formula	symmetry	case	theory	electronic DOS in a window of about ±0.4 eV centered on the Fermi energy [states/eV per atom]
ZrTiMoIr	F-43m	substitutional Hf on the Ti site, 1 of 8 replaced	GGA-PBEsol	0.751